Computed values

According to DFT-PBEsol, TiPd2Zn [P4/mmm] has a lattice constant a of 3.218 Å and a lattice constant c of 5.616 Å.
According to DFT-PBEsol, NbSi2C3 [P3m1, No. 156] has a lattice constant a of 3.149 Å and a lattice constant c of 8.058 Å.